Computed values

Measurements on InSb (zincblende, F-43m) find a band gap of 0.17 eV (300 K).
Q: What does r²SCAN+D4 give for indium monoantimonide (space group Immm)?
A: The calculated E_g is 0.00 eV.

Task: estimate the DFT-r2SCAN result for Nb2AlC MAX phase (space group P63/mmc) (at 6 GPa).
Answer: near-Fermi-level density of states (DOS, window half-width ≈ 0.2 eV) 0.346 states/eV per atom

Q: What does DFT-PBEsol give for CdZnSc4O8 (space group F-43m)?
A: The G_VRH is 64.23 GPa, the Hill Young's modulus E_H is 169.5 GPa, the C11 is 219.0 GPa, the C12 is 125.5 GPa and the C44 is 79.45 GPa.

Task: estimate the DFT-PBEsol result for Pb2HfSnO6 (space group I4/m).
Answer: volume 13.5 Å3/atom

Q: What does HSEsol give for Pb2ZrTiO6 (space group P4mm)?
A: The calculated E_g is 3.40 eV.

Task: estimate the DFT-PBE result for TaZr2TiO8 (space group C2/m).
Answer: net magnetic moment μ 0.08 Bohr magnetons per atom

Task: estimate the r²SCAN+D3(BJ) result for NbMoSe3Te (space group P3m1) (+2% biaxial strain in the (0001) plane, other dimensions held) (remark: doubtful: the average over energy may be far from the value at the Fermi level itself, and can even change the other way).
Answer: near-Fermi-level density of states (DOS, window half-width ≈ 0.2 eV) 0.509 states/eV per atom

Q: What does DFT-PBEsol give for Ba2FeNbO6 (space group P4/mmm) (remark: not the ground state)?
A: The volume is 13.0 Å3/atom.

Q: What does DFT-PBE give for BiFe2AlO6 (space group R3)?
A: The conduction-band effective mass is 1.78 m_e.

Task: estimate the DFT-PBEsol result for Al4AsP3 (space group P-43m) (-0.75% biaxial strain in the (111) plane).
Answer: strain-induced change in total energy 1.381 meV/atom and ⟨σ_∥⟩ (tension positive) -1.367 GPa

Q: What does DFT-PBEsol give for Fe7Co5Ni2 (space group P2/m) (-2% uniaxial strain along [001])?
A: The unit cell dimension a is 6.165 angstrom, the b is 2.830 angstrom, the lattice parameter c is 8.904 angstrom, the ρ_calc is 8.711 g/cm^3, the average nearest-neighbor distance is 2.403 angstrom and the shortest Ni–neighbor distance in the first coordination shell is 2.388 angstrom.

Task: estimate the rev-vdW-DF2 result for 1T-hafnium(IV) selenide (space group P-3m1).
Answer: G_VRH 24.22 GPa, Hill Young's modulus E_H 58.99 GPa, C11 120.0 GPa, C12 24.22 GPa and C13 9.16 GPa

Q: What does rigid-ion Morse (force field) give for Mg5ZnO6 (space group C2/m) (+2.4% biaxial strain in the (001) plane, other dimensions held)?
A: The strain-induced change in total energy is 12.65 meV/atom and the ⟨σ_∥⟩ (tension positive) is 8.301 GPa.

Q: What does DFT (LDA) give for a sheet of GeSnSe4 (+0.8% biaxial strain in its plane) (remark: doubtful: the gap is so narrow that the bands may be inverted)?
A: The m_h* (harmonic average over directions) is 0.373 m_e.

Task: estimate the DFT-PBE result for MgLa4Ni (space group F-43m).
Answer: volume 30.4 Å3/atom

Q: What does DFT-PBEsol give for Fe3Ni2 (space group C2/m) (-2.25% uniaxial strain along [001]) (remark: doubtful)?
A: The strain-induced change in total energy is 6.618 meV/atom.

Task: estimate the DFT-PBEsol result for BaTi2HfO6 (space group R32) (at 9 GPa).
Answer: near-Fermi-level density of states (DOS, window half-width ≈ 0.2 eV) 0.455 states/eV per atom, electron spin polarization in an energy window around E_F 21.15 % and largest on-site spin moment 0.429 μB

Q: What does SevenNet-l3i5 (machine-learned potential) give for Ga2NP (space group P3m1) (-3% biaxial strain in the (0001) plane)?
A: The volume is 15.6 Å3/atom.

Task: estimate the PET-OMat-S (machine-learned potential) result for RuNi2Si6 (space group P-3m1) (+2.4% biaxial strain in the (0001) plane).
Answer: volume 14.4 Å3/atom

Q: What does PET-OMAD-S (machine-learned potential) give for TaW3 (space group Pm-3n) (-1% biaxial strain in the (110) plane)?
A: The volume is 16.3 Å3/atom.

Task: estimate the PET-OMat-S (machine-learned potential) result for Ge3SiC (space group R3m).
Answer: bulk modulus K 81 GPa

Task: estimate the DFT-PBE result for MgCdZn3Te5 (space group R3m).
Answer: volume 31.8 Å3/atom

Q: What does DFT-PBEsol give for ordered ZnSe0.5S0.5 (space group P-4m2) (-1% biaxial strain in the (001) plane)?
A: The ε_⊥ (normal to the (001) plane) is 1.189 %.

Task: estimate the DFT-r2SCAN result for BaPbSn2O6 (space group P4/mmm) (remark: doubtful: it includes the strain energy of another functional's geometry).
Answer: ΔH_f -2.07 eV atom⁻¹

Task: estimate the PET-OMat-S (machine-learned potential) result for CsLiTa2O6 (space group Fm-3m) (at 2.5 GPa).
Answer: softest optical mode frequency at q = 0 (negative if unstable) -202.9 cm-1

Task: estimate the LAK result for Ru3Co (space group Pmm2).
Answer: near-Fermi-level density of states (DOS, window half-width ≈ 0.2 eV) 0.916 states/eV per atom, electron spin polarization in an energy window around E_F 8.08 % and largest on-site spin moment 2.010 μB

Task: estimate the DFT (LDA) result for antiperovskite CdCNi3 (space group Pm-3m).
Answer: near-Fermi-level density of states (DOS, window half-width ≈ 0.2 eV) 0.803 states/eV per atom

Task: estimate the DFT-PBEsol result for TiPtSi2 (space group Pm) (+3% uniaxial strain along [100], other dimensions held).
Answer: near-Fermi-level density of states (DOS, window half-width ≈ 0.4 eV) 0.630 states/eV per atom, strain-induced change in total energy 10.59 meV/atom and axial stress under uniaxial loading (tensile positive) 7.091 GPa

Task: estimate the DFT-PBEsol result for MoTiN2 (space group C2).
Answer: ΔH_f -1.14 eV atom⁻¹

In the lab, MnS (α, Fm-3m) shows an ordered moment of 5 μB (for Mn, low temperature, neutron diffraction).
Task: estimate the revPBE+U result for manganese monosulfide (space group R-3m).
Answer: largest on-site spin moment 4.515 μB

In experiments on HfO2 (phase not stated), the formation enthalpy is -1094 kJ/mol.
Q: What does DFT-PBE give for ferroelectric orthorhombic hafnium dioxide (remark: doubtful: it includes the strain energy of another functional's geometry)?
A: The ΔH_f is -3.60 eV atom⁻¹.

Q: What does DFT-PBE give for CuWO3 (space group Pm-3m) (remark: without LO-TO splitting)?
A: The highest-frequency Γ mode without LO–TO splitting is 623 cm-1.